Computed values

tetragonal (P42/nmc) phase of HfO2 with cation-site La on 12.5% of cation sites and anion-site F on 6.25% of anion sites, cell and ions relaxed to zero stress, single Hf28La4O60F4 SQS cell by r²SCAN+rVV10 (remark: the tetragonal cell is distorted, and is tetragonal only on average) -> mean Bader charge on Hf atoms 2.74 e
CH2 on I-precovered Mo(110) (6.2 I/nm²), cell cross-section 1.12 nm^2 by r²SCAN+rVV10//rev-vdW-DF2 (remark: the same calculation in rev-vdW-DF2 missed its lab check on clean surfaces) -> reaction energy of formation from gaseous CH4 and gaseous H2 0.62 eV, change in adsorption energy relative to the clean surface (positive = weaker binding) 0.43 eV
Ga2O3 in the amorphous state, O atom (neighbours Ga at 1.83 Å (which has 4 O), Ga at 1.85 Å (5 O), Ga at 1.89 Å (5 O)), defect-free quenched configuration #7, spectral broadening 1 eV, measured ZnO peak used as the energy calibration standard by LAK with a full core hole on r²SCAN geometries (remark: such values missed their lab check; a learned potential made the glass) -> oxygen K-edge XAS onset (0.25 Mb cross-section threshold) 533.02 eV, centroid energy of the O K-edge absorption spectrum between 528 and 548 eV 539.58 eV, location of the 1st of 3 maxima in the O K-edge absorption cross-section 534.4 eV, O K-edge absorption peak energy (2nd of 3 peaks) 536.3 eV, hν at O K-edge XAS peak 3 of 3 547.3 eV
silicon, substitutional Pt paired with substitutional Te, charge +1, spin 1/2, about Cs symmetry, nucleus: Si with 4 Si at 2.34 to 2.36 Å, 5.92 Å from the atom with the most spin by HSE06 hybrid DFT (remark: rough, as it's sensitive to the k-mesh; the isotropic part lacks core polarization) -> ²⁹Si A-tensor principal component of least magnitude -7.48 MHz, intermediate-magnitude principal value of the ²⁹Si hyperfine tensor -7.64 MHz, largest-magnitude principal value of the ²⁹Si hyperfine tensor -14.2 MHz
a free-standing (010) film of 6 cation layers cut from polar orthorhombic (Pca21) ZrO2, polar axis c, 2×1 cell, bare, doped with 2 Y for Zr and 1 O vacancy per 54 Å² cell, dopants in the second cation layer by r²SCAN+rVV10 (remark: not checked against measurements; the doped film is only metastable) -> layer-resolved mean bond-vector change on doping, cation layer 1 from the dopant side 0.27 angstrom, layer-resolved mean bond-vector change on doping, cation layer 2 from the dopant side 0.60 angstrom, layer-resolved mean bond-vector change on doping, cation layer 3 from the dopant side 0.40 angstrom, layer-resolved mean bond-vector change on doping, cation layer 4 from the dopant side 0.11 angstrom, layer-resolved mean bond-vector change on doping, cation layer 5 from the dopant side 0.04 angstrom, layer-resolved mean bond-vector change on doping, cation layer 6 from the dopant side 0.02 angstrom
the gas-phase dissociative ionization e⁻ + Cr(CO)4(NH3) → Cr(CO)4 + NH3⁺ + 2 e⁻ by ωB97M-V//ωB97X-D3(BJ) (remark: not checked against measurements) -> thermochemical threshold at 0 K 11.39 eV
(2×1)-reconstructed Si0.5Ge0.5(100) surface with every dimer atom capped by a single H, after adsorbing 6.5 × 10¹⁴ O atoms/cm², removal of one surface atom as SiO(g), 1.23 nm^2 surface supercell by r²SCAN+rVV10 (remark: not checked against measurements; a rebuilt layer, which a real surface needn't reach; an upper bound; one random arrangement of the alloy) -> E_removal (easiest site found, any ligands from the surface) 5.34 eV
amorphous In-Ga-Zn-O (In:Ga:Zn = 3:2:1), H atom (neighbours Ga at 1.53 Å (which has 3 O); nearest O at 2.54 and 2.67 Å) at an O vacancy with two H 2.1 and 4.1 Å away (charge +2; as one H on metal and a hydroxyl; the missing O was bonded to 1 In and 2 Ga; the metals nearest to the vacant site are Ga at 2.4 Å, In at 2.5 Å, Ga at 2.6 Å, In at 3.2 Å and In at 3.3 Å) by LAK on r²SCAN geometries (remark: such values missed their lab check, which had only other elements; a learned potential made the glass) -> ²H quadrupolar coupling constant (C_Q) 0.094 MHz, electric-field-gradient (EFG) asymmetry η 0.02
gallium nitride, Al on the Ga site paired with Mn on the Ga site, charge -1, spin 5/2, about C1 symmetry, nucleus: Ga with 4 N at 1.91 to 1.96 Å, 3.18 Å from the atom with the most spin by DD-PBE0 on HSE06 geometries (remark: the isotropic part lacks core polarization) -> A_iso(⁶⁹Ga) 8.83 MHz, b(⁶⁹Ga) (axial hf term, A∥ = a + 2b) 0.62 MHz
interstitial O in a stack of amorphous HfO2 between Ru(0001) electrodes, 3.0 Å from the electrode's outer plane at interface 1, 10.5×10¹³ per cm² by LAK (remark: one site in one model; includes another atom's leaving its site) -> number of electrons transferred from the defect to the electrode (Bader) -0.97, Bader charge of the O atom -1.27 e
Al(N(CH3)2)3 adsorbed on Al-terminated θ-CuAl2(001) precovered with 8.2 Cl per nm², cell cross-section 1.83 nm^2 by rev-vdW-DF2 (remark: a rough estimate, and no saddle; the path's top lies elsewhere) -> energy cost of forcing the molecule through the layer, with respect to the gas 1.07 eV
amorphous In-Ga-Zn-O (In:Ga:Zn = 2:3:1), O atom (neighbours Ga at 1.91 Å (which has 5 O), Zn at 1.95 Å (4 O), Zn at 1.98 Å (4 O), In at 2.20 Å (6 O)), defect-free quenched configuration #3, spectral broadening 1 eV, measured ZnO peak used as the energy calibration standard by r²SCAN with half a core hole (remark: not checked against measurements; a learned potential made the glass) -> σ_peak (O K-edge absorption, 1st of 2 peaks) 1.23 Mb, σ_peak (O K-edge, 2nd of 2 peaks) 1.19 Mb
CH3O overlayer on the Al/Cu-terminated η2-CuAl(001) surface, indexed with b < c < a, cell cross-section 1.23 nm^2 by rev-vdW-DF2 (remark: not checked against measurements; the surface itself rearranges; at best metastable in rev-vdW-DF2; may be far too high, as forms that rebuild the surface were set aside) -> ΔEf per adsorbate at θ = 8.1 nm⁻² (ref. CH4(g), H2O(g), H2(g)) -0.19 eV
RuF2(a) → RuF(a) + F(a) on RuAl(110)-Al/Ru by harmonic transition-state theory on RPBE//rev-vdW-DF2 -> base-10 logarithm of the forward reaction rate constant in s⁻¹ at 200 °C 7.6, base-10 logarithm of the forward reaction rate constant in s⁻¹ at 300 °C 8.6, base-10 logarithm of the forward reaction rate constant in s⁻¹ at 400 °C 9.4, log₁₀(k_−1/s⁻¹), reverse step, per site with θ = 1 for each reacting adsorbate, T = 300 °C 5.1
fifth transition state in the aqueous cleavage of the Si-H bond of SiH(NH2)2-H (a cluster model of hydrogen-rich nitride or polysilazane) by water, 3 further explicit waters, in pure water, associative path; at this point: Si-H breaks by ωB97M-V/SMD//B3LYP-D4 -> WBI of the Si–H bond to the leaving group 0.20, IAO partial charge of the central Si 1.51 e, partial charge on the leaving hydrogen from intrinsic atomic orbital analysis -0.48 e
OH-terminated amorphous InGaZnO4 (6.9 OH nm⁻²), band of the O-H stretch of OH bonded to Ga (2 modes per cell) at the reacting site before the step O-H* + O-AlCl2* → (O)2AlCl* + HCl (earlier: AlCl3 monomer binds at O-H and loses Cl as HCl), supercell cross-section 1.2 nm² by r²SCAN+rVV10 (remark: one small patch, and a learned potential made the glass; other bonds also changed, which the equation doesn't show) -> average length of the stretching bonds 0.962 angstrom, bond-projected interatomic force constant in Cartesian coordinates 49.9 eV/Å²
tetragonal hafnium oxide, vanadium on the Hf site by r2SCAN meta-GGA (remark: this charge state isn't settled) -> dNN(V–O) at q = -2 2.12 angstrom, displacement of V from the lattice site in charge state -2 0.31 angstrom, dNN(V–O) at q = -3 2.06 angstrom, displacement of V from the lattice site in charge state -3 0.29 angstrom, dNN(V–O) at q = -4 2.03 angstrom, displacement of V from the lattice site in charge state -4 0.92 angstrom
C on Si's site near the interface of nitrided SiO2 on the polar faces of 4H-SiC, 0.7 Å into the 4H-SiC from interface 1, the Si face, (0001), of 4H-SiC against nitrided SiO2, at a site bonded to 3 C + 1 N, Fermi level at the VBM of 4H-SiC, against graphite and Si by r2SCAN meta-GGA (remark: one site in one model; not checked against measurements) -> E_form(q = +1) 4.73 eV, E_form(q = 0) 4.83 eV, E_form(q = -1) 7.29 eV, E_form(q = -2) 10.05 eV
bare TiN(100), one impact of a neutral 5 eV Cl atom, incident along the normal, on a line that passes 1.08 Å from N at the top and 1.12 Å from Ti 0.2 Å below the top, slab at 0 K, depths below the host's highest atom, negative above it by r²SCAN molecular dynamics (remark: one trajectory, not a mean) -> instantaneous penetration depth of the projectile at 91.7 fs -2.63 angstrom, instantaneous penetration depth of the projectile at 107.9 fs -3.09 angstrom, instantaneous penetration depth of the projectile at 128.3 fs -3.54 angstrom, instantaneous penetration depth of the projectile at 150.7 fs -3.91 angstrom, instantaneous penetration depth of the projectile at 173.1 fs -4.18 angstrom
In2O3 in the amorphous state, reaction In-O + H2 → In-H + H-O of one molecule with one In-O bond, single 2.13 Å bond chosen for low ETS, 5 O around the attacked In and 4 In around the leaving O, whose other bonds make 102°, 112° and 141° with this one by r²SCAN+rVV10 (remark: barely checked against measurements; a learned potential made the glass; other bonds change too; probably about 0.2 eV too low, to judge by coupled cluster on molecules; the search is unsure in glasses with a metal; reducing the cations instead may be far more favourable; includes a lasting rearrangement of the glass) -> E(TS) − E(free molecule) − E(empty glass) 0.85 eV
gas-phase dissociative ionization e⁻ + C5Me5H → C9H13⁺ (SMILES CC1=C(C)C(C)=C(C)[CH]1) + CH3 + 2 e⁻, parent molecule: pentamethylcyclopentadiene by CCSD(T)//ωB97X-D3(BJ) (remark: a ground state's spin is unsure) -> thermochemical threshold at 0 K 10.20 eV
α-AlF3(01-12) with a single AlF3 ad-unit, ligand transfer F* + B(CH3)3 → CH3* + BF(CH3)2, which hands CH3 to the added Al atom (originally bonded to 5 F), 1.92 nm^2 surface supercell by transition-state theory on RPBE//r²SCAN+rVV10 (remark: r2SCAN+rVV10 missed its lab check on barriers; a higher saddle may lie on the way; the saddle covers only a later part of the step) -> log10 of the rate per empty site in s⁻¹ for gas-phase reactant at 1 Torr crossing the barrier at 150 °C -11.2, log10 of the rate per empty site in s⁻¹ for gas-phase reactant at 1 Torr crossing the barrier at 250 °C -8.8, log10 of the rate per empty site in s⁻¹ for gas-phase reactant at 1 Torr crossing the barrier at 350 °C -7.2
bare Cu(111), O atom (in C4O4W; bonded to C; one of 4 alike) of the adsorbed product of the step W(CO)5* → W(CO)4* + CO* (earlier: W(CO)6 dissociates at its bond to CO), coverage 1.14 per nm² by r²SCAN ΔSCF on r²SCAN+rVV10 geometries (remark: its lab check passed, but had no case like this; the product may have lower forms) -> O 1s binding energy (referenced to the Fermi level, calibrated to one measured line) 531.59 eV
β-Si3N4(10-10), initially bare, with 2 N replaced by 3 O at 6.0 per nm², recoil ejection of SiO3 from the surface, outward-normal kick to the whole SiO3 group incl. shared ligands, 1 Si-O and 3 O-Si bonds to the surface, Si 2.42 Å below the highest atom, 1.32 nm² cell, 0 K by RPBE on r²SCAN geometries (remark: not checked against measurements) -> energy cost of removing a neutral SiO3 group with both fragment and surface held rigid 18.00 eV
anatase TiO2 (I41/amd), Cu on Ti's site, net spin 5 μB at charge +2 and 4 μB at charge +1 by DD-r²SCAN + one-dimensional multiphonon theory with HSE06 coupling (remark: the same atoms are lower as another defect; the host also self-traps holes; from an extrapolated curve; such values missed their lab check badly, and real capture can be far faster) -> direct multiphonon-emission cross section for valence-band hole capture at 300 K, q = +1 1.4e-15 cm²
PbZrO3 (Pbam), Fe on Zr's site by HSE06 hybrid DFT (remark: this method missed its lab check on levels) -> ZPL energy for hole capture by the -2 charge state 2.49 eV, relaxation energy E_rel (hole capture, initial charge -2) 1.05 eV, average phonon energy ⟨ħω⟩ for hole trapping at a defect of charge -2 66 meV, S (Huang–Rhys, lower bound) for h⁺ capture at q = -2 15.9, classical nonradiative hole-trapping barrier (defect charge -2 before capture) 0.49 eV, peak photon energy emitted if hole capture by the -2 charge state is radiative 1.44 eV
dinickel silicide (Pnma, orthorhombic), P in an interstitial position, P on the Si site with the host atom pushed off it, p(PH3) = p(H2) = 1 bar, assuming no compound formation by r²SCAN+rVV10 on rescaled r²SCAN geometries (remark: not checked against measurements; the lowest interstitial has a host atom off its site, which may take a high barrier to reach; in the undisturbed crystal it would dissolve less, bind to vacancies more strongly and perhaps move faster) -> log₁₀ solubility of P (P/host atomic ratio) at 100 °C -41.8, log₁₀ solubility of P (P/host atomic ratio) at 400 °C -23.1, log₁₀ solubility of P (P/host atomic ratio) at 800 °C -14.3
SiC (F-43m), Ga on Si's site at the C core of the 30° Shockley partial, Burgers vector 1/6⟨112⟩, line along ⟨110⟩, glide plane (111), core structure: glide set, with its core atoms paired along the line, one defect per 12.3 Å of line by r2SCAN meta-GGA (remark: this method missed its lab check in Si) -> binding energy to the dislocation (positive = attractive) at a Fermi level 0.49 eV above the VBM 0.55 eV, binding energy to the dislocation (positive = attractive) at a Fermi level 1.72 eV above the VBM 0.45 eV
an N dangling bond (backed by three Ga) with added F near the interface of Si3N4 on the polar faces of Al0.25Ga0.75N, 1.0 Å into the Al0.25Ga0.75N from interface 2, the N face, (000-1), of Al0.25Ga0.75N against Si3N4 by HSE06 hybrid DFT (remark: one site in one model; the site was built around H, so may be tight; a lower structure may be missing; the passivant doesn't stay bonded at the defect; the defect moves or rebonds away from this site; its depth differs with its charge; not checked against measurements) -> defect passivation energy with a reservoir of F2 molecules and a mid-gap Fermi level in Al0.25Ga0.75N (negative for an exothermic reaction) -1.60 eV, ΔE_pass for HF → 1/2 H2 passivation (exothermic < 0), EF at midgap of Al0.25Ga0.75N 1.30 eV
amorphous InZnO_x (In/Zn = 5/1), In atom (with a share of the trapped electrons; neighbours O at 2.04, 2.09 and 2.11 Å; nearest metal In at 2.88 Å; 1.65 Å from the defect) at an O vacancy (charge 0; the missing O was bonded to 3 In; nearest metals In at 1.6 Å, In at 1.7 Å, In at 2.0 Å and In at 3.8 Å) by r2SCAN meta-GGA (remark: such values missed their lab check, which had only other elements; a learned potential made the glass) -> ¹¹⁵In NQCC (C_Q) -143 MHz, electric-field-gradient (EFG) asymmetry η 0.20
α-quartz SiO2 (P3221), S on O's site next to Sn on Si's site, net spin 1 μB at charge +3 and 0 μB at charge +2, in a metastable form at charge +3 by DD-r²SCAN (remark: it has rearranged away from the named sites; one charge is never the lowest (negative U); an unsure charge correction) -> charge-state transition level (3+/2+) referenced to the VBM 1.78 eV, charge-state transition level (3+/2+) under the CBM 8.80 eV
fluorinated (-111)-oriented slab of monoclinic HfO2 with 18.3 × 10¹⁴ fluorine atoms per cm², reaction Hf* + NMe3(g) → Hf(NMe3)* at a top Hf atom (originally bonded to 6 F; already out on the surface, 6.3 Å from its lattice site), rebuilt surface, 1.31 nm² simulation cell by RPBE//r²SCAN+rVV10 (remark: not checked against measurements; the surface has many rebuilt forms, and lower ones may exist; the surface is metastable, as it has a lower form) -> ΔE_rxn for the ligand-uptake step -0.32 eV